Within revTPSS, ScNbFe3Co in R3m is found to have a cell volume per atom of 12.9 A^3/atom.
Within r²SCAN+rVV10, Mn2Pd in I4/mmm is found to have a cell volume per atom of 14.6 A^3/atom.
GaTiSbO6 in Imm2 was studied in r²SCAN+rVV10, where its cell volume per atom equals 10.6 A^3/atom.
La2Mg2Te5 in P4_2/nmc was studied in r²SCAN+rVV10, where its cell volume per atom equals 34.7 A^3/atom.
Within r²SCAN, Ti4In3B2 in Pm is found to have a cell volume per atom of 15.8 A^3/atom.
Within r²SCAN, Zr2GeN4 in P212121 is found to have a cell volume per atom of 12.8 A^3/atom.
Within r²SCAN+U, MnVF4 in Cmmm is found to have a cell volume per atom of 12.9 A^3/atom.
TiTa2WReB4C3 in P3m1 was studied in r²SCAN, where its cell volume per atom equals 9.7 A^3/atom.
Within PBEsol, Ti2CoPd5 in Cmcm is found to have a cell volume per atom of 14.0 A^3/atom.
C6H4N6Se2 in P-1 was studied in r²SCAN+D4, where its cell volume per atom equals 11.3 A^3/atom.
Within r²SCAN, orthorhombic yttrium nickelate is found to have a cell volume per atom of 10.5 A^3/atom.
Within r²SCAN+rVV10, Ag2MgO2 in P-1 is found to have a cell volume per atom of 13.7 A^3/atom.
AcInTe2 in I4_1/amd was studied in rev-vdW-DF2, where its cell volume per atom equals 38.2 A^3/atom.
ZrNbMn3Si in P-3m1 was studied in r²SCAN, where its cell volume per atom equals 14.8 A^3/atom.
Within r²SCAN, FeTa3N6 in Ia-3 is found to have a cell volume per atom of 11.4 A^3/atom.
SrZnTe2 in Pnma was studied in r²SCAN, where its cell volume per atom equals 34.0 A^3/atom.
ZnBe2Si3N6 in C222 was studied in r²SCAN, where its cell volume per atom equals 9.0 A^3/atom.
BiTi11N11 in P4/nmm was studied in r²SCAN, where its cell volume per atom equals 10.6 A^3/atom.
Within OFR2, Mn2BeAl in F-43m is found to have a cell volume per atom of 10.4 A^3/atom.
Within r²SCAN+rVV10, YbYI5 in C2/m is found to have a cell volume per atom of 40.9 A^3/atom.
Within r²SCAN, CaPdAs in Pnma is found to have a cell volume per atom of 19.7 A^3/atom.
Ni2TiSiO6 in Pna2_1 was studied in r²SCAN+U, where its cell volume per atom equals 10.2 A^3/atom.
Mo3Ga2C2 in P-6m2 (no spin) was studied in r²SCAN, where its cell volume per atom equals 13.0 A^3/atom.
Within r²SCAN+U, Fr2BiCu3F11 in Cm is found to have a cell volume per atom of 17.0 A^3/atom.